Calculated properties

* CdTe (F-43m) with N on 3.12% of the Te sites (4.5×10²⁰ cm⁻³), periodic array of neutral dopants, at the undoped r2SCAN+rVV10 lattice, no spin-orbit coupling: DFT (r2SCAN) (remark: not checked against measurements) hole Fermi energy (E_v − E_F) with the acceptors replaced by host atoms and their holes compensated by jellium 0.126 eV